Ru in Fm-3m (in shear on (111) along [1-10], other stresses relaxed) was studied in r2SCAN meta-GGA (remark: past the first instability in r2SCAN), where its distance between the Ru-Ru neighbours that the load stretches most (at 10.5% shear strain) equals 2.799 Å, its distance between the Ru-Ru neighbours that the load stretches most (at 14% shear strain) equals 2.849 Å, its distance between the Ru-Ru neighbours that the load stretches most (at 17.5% shear strain) equals 2.903 Å, its distance between the Ru-Ru neighbours that the load stretches most (at 21% shear strain) equals 2.963 Å and its distance between the Ru-Ru neighbours that the load stretches most (at 24.5% shear strain) equals 3.027 Å.